At the r2SCAN + harmonic transition-state theory level, a regular O atom near the interface of Al2O3 on cation-terminated In0.5Ga0.5As(001) (1.5 Å into the amorphous Al2O3 from interface 2, the lower cation-terminated (001) face of In0.5Ga0.5As against Al2O3, total charge +1, reaction: H in a bond of the channel → H on the interface's O) (remark: one path at one site in one model; the bonds that change differ from those named; the products have a lower arrangement; only H's modes are counted; no tunnelling; not checked against measurements) shows a KIE (kH/kD) of the reverse reaction at 125 °C of 5.7 and a KIE (kH/kD) of the reverse reaction at 400 °C of 2.9.
According to r2SCAN + harmonic transition-state theory, a Si dangling bond back-bonded to three Si atoms near the SiO2/Si(001) interface (model 3) (0.8 Å into the Si from interface 2, total charge 0, reaction: Si• + H2O → Si-OH + H) (remark: one path at one site in one model; the bonds that change differ from those named; the released atom ends up bonded, not free; an end point may not be fully relaxed; the path dips below its end; the products have a lower arrangement; only H's modes are counted; no tunnelling; not checked against measurements) has a KIE (kH/kD) of the reverse reaction at 125 °C of 2.1 and a KIE (kH/kD) of the reverse reaction at 400 °C of 1.7.
According to r2SCAN + harmonic transition-state theory, a Si dangling-bond trap with three C back-bonds near the nitridated SiO2/4H-SiC interface on the polar faces (0.7 Å into the 4H-SiC from interface 1, the Si face, (0001), of 4H-SiC against nitrided SiO2, total charge +1, reaction: Si-H → bare Si + H on a nearby anion) (remark: one path at one site in one model; only H's modes are counted; no tunnelling; the same calculation in HSE06 missed its lab check) has a KIE (kH/kD) of the reverse reaction at 125 °C of 5.0 and a KIE (kH/kD) of the reverse reaction at 400 °C of 2.6.
At the r2SCAN + harmonic transition-state theory level, a regular Si-O bond near the interface of HfO2/nitrided SiO2 on Si(001) (1.4 Å into the amorphous SiO2 from interface 2, the first interface of SiO2 with HfO2, total charge 0, reaction: Si-O + H2O → Si-OH + H-O) (remark: one path at one site in one model; only H's modes are counted, with one too many at the saddle; no tunnelling; not checked against measurements) shows a KIE (kH/kD) of the reverse reaction at 125 °C of 0.7 and a KIE (kH/kD) of the reverse reaction at 400 °C of 0.8.